First-principles data

a-Si:H supercell of composition H₁₂Si₁₀₈ (hydrogen atomic fraction 10%), reaction Si-Si + CH3OH → Si-OCH3 + H-Si of one molecule with one Si-Si bond, at one 2.45 Å bond picked for a low transition state, with the attacked Si bonded to 1 H and 3 Si, and the leaving Si to 4 Si at angles of 109°, 119° and 122° to the bond, before the molecule comes | r2SCAN+rVV10 (remark: a learned potential made the glass) | Bader atomic charge Q of the attacked silicon centre: 0.44 e | Bader charge on the leaving Si atom: 0.04 e